Calculated properties

* hexagonal ordered Ca<sub>2</sub>NCl<sub>0.5</sub>I<sub>0.5</sub> in P-6m2, #187, -3% uniaxial strain along [11-20], other dimensions held: DFT (PBEsol) frequency of the lowest Γ-point optical mode (negative values denote imaginary frequencies) 66.09 1/cm
* monoclinic ordered Mg<sub>0.25</sub>Zn<sub>0.75</sub>Se<sub>0.5</sub>S<sub>0.25</sub>Te<sub>0.25</sub> in Cm, #8: SCAN theoretical bandgap energy 1.6 eV
* IrPS in Pmn21: DFT (PBEsol) formation enthalpy -0.8 eV/atom
* rhombohedral magnesium lead tin telluride (MgPb<sub>3</sub>SnTe<sub>5</sub>) in R3m, #160: DFT (r2SCAN) formation enthalpy -0.5 eV/atom
* tetragonal intermetallic Nb<sub>2</sub>Pd in I4/mcm, #140, -2.4% biaxial strain in the (001) plane: DFT (PBEsol) theoretical bandgap energy 0.0 eV
* orthorhombic niobium pentoxide in Ama2, #40: DFT (PBEsol) maximum phonon frequency at Γ (simulation cell) 1002 1/cm
* orthorhombic ordered NaTa<sub>0.5</sub>Nb<sub>0.5</sub>O<sub>3</sub> in Imm2, #44: DFT (r2SCAN) conduction-band effective mass 0.49 mₑ
* Sr2Ca2Zn2Bi3As in Cm: DFT (r2SCAN) average volume per atom 30 Å3/atom
* HfOsCoGa in F-43m, on the lattice of HfFeCoGa: hybrid DFT (HSE06) frequency of the lowest Γ-point optical mode (negative values denote imaginary frequencies) 218.3 1/cm
* BaLaTe2 in R-3m: vdW-DF-cx frequency of the lowest Γ-point optical mode (negative values denote imaginary frequencies) 90.39 1/cm
* orthorhombic ordered In<sub>0.5</sub>Al<sub>0.5</sub>P<sub>0.5</sub>As<sub>0.5</sub> in Pmm2, #25, +0.75% uniaxial strain along [001]: M05 theoretical minimum direct energy gap 2.432 eV
* hexagonal hafnium silver zinc nitride (Hf<sub>4</sub>AgZnN<sub>2</sub>) in P-6m2, #187: DFT (r2SCAN) theoretical bandgap energy 0.0 eV
* orthorhombic ordered Cd<sub>0.5</sub>Zn<sub>0.5</sub>O in Pmn2<sub>1</sub>, #31: DFT (r2SCAN) (remark: without LO-TO splitting) highest-frequency Γ mode without LO–TO splitting 543 1/cm
* orthorhombic ordered Ge<sub>0.75</sub>Si<sub>0.25</sub>O<sub>2</sub> in Immm, #71: r2SCAN+rVV10 average volume per atom 9 Å3/atom
* triclinic lithium ruthenium chloride (LiRuCl<sub>6</sub>) in P-1, #2: hybrid DFT (HSE06) theoretical bandgap energy 1.5 eV
* tetragonal intermetallic Ti<sub>4</sub>NiPd in P4/mmm, #123: DFT (r2SCAN) average volume per atom 15 Å3/atom